We ran HSE06 on O vacancy in the vicinity of the a-SiO2/a-Hf0.5Zr0.5O2 interface (layer: amorphous Hf0.5Zr0.5O2, distance from interface 1: 0.3 Å, bonded atoms: 1 Si + 1 Zr) (remark: one site in one model; a metastable level; this method missed its lab check) and found that its vertical CTL (+1 → 0) referenced to the VBM of a-Hf0.5Zr0.5O2 is 4.17 eV, its reorganization energy in the final charge state, q = +1 → 0 is 1.74 eV, its vertical CTL (0 → +1) referenced to the VBM of a-Hf0.5Zr0.5O2 is 0.88 eV, its reorganization energy in the final charge state, q = 0 → +1 is 1.55 eV and its mass-weighted displacement ΔQ between charge states +1 and 0 is 4.2 amu^½ Å.